Within PBEsol, trigonal La₂MoO₆ [P3̄1m] is found to have a lowest optical phonon frequency at Γ (imaginary shown as negative) of -106.7 cm-1, a mean electronic dielectric constant ε_∞ of 6.469 and an orientationally averaged refractive index in the long-wavelength limit of 2.543. GeHfCSn [R3m] was studied in LDA, where its average DOS within approximately ±0.2 eV of the Fermi level equals 0.478 states/eV per atom.